Calculated properties

## conversion of adsorbed CH2 and adsorbed oxygen into adsorbed CH and adsorbed OH on Ru(10-15)
optB88-vdW//rev-vdW-DF2 results
remark: not checked against measurements
reaction energy (each species adsorbed separately): -0.19 eV

## elementary step MoO(acac)* → MoO* + acac* over the Mo(111) slab, acac: acetylacetonate
rev-vdW-DF2 results
remark: this method puts whole depositions too far uphill
reaction energy (each species adsorbed separately): -0.01 eV